Simulation summary

TiHfZrNbO8 (Pmmm) by GGA-PBEsol (remark: doubtful: the cell and its end members may not have kept one structure) → E_mix (ref. TiHf2NbO8 and TiZr2NbO8, both Pmmm) -0.524 meV atom⁻¹